DFT results

the 180° domain wall on (010) in polar orthorhombic (Pca21) HfO2 (with the tetragonal pattern kept and the polar layers shifted by half a cell) was studied in PBEsol (remark: not checked against measurements), where its areal energy density of the domain wall equals 373.7 mJ/m², its coherent domain-wall motion barrier per step, with O kept in its cation tetrahedron equals 78.8 mJ/m² and its ΔP across the domain wall with O confined to its cation tetrahedron equals 108.7 μC/cm2.
the 180° domain boundary on (31$\bar{4}$0) in wurtzite AlN (array of kinks spaced 3.5 cells apart on an IDB*, wall moves as the kinks move, +5% equibiaxial strain in the (0001) plane) was studied in PBEsol (remark: not checked against measurements), where its areal energy density of the domain wall equals 208.1 mJ/m², its ΔE‡ for a one-step displacement of the whole domain wall, per wall area equals 70.1 mJ/m² and its ΔP across the domain wall equals 216.4 μC/cm2.